Calculated properties

vdW-DF-cx gives spinel zinc gallium oxide an energy of formation of -1.9 eV per atom.